Computed values

When the gas-phase reaction CF3I → CF2I + F is calculated with PBE0-D3(BJ), the reactant C-F distance to the leaving group is 1.324 Å, the cumulative Wiberg-Mayer bond order of the leaving ligand to the remaining fragment is 0.92, the relaxed force constant of the breaking bond is 570 N/m, the Bader fragment charge of the leaving ligand before dissociation is -0.65 e and the vertical electronic dissociation energy (unrelaxed fragments) is 499 kJ/mol.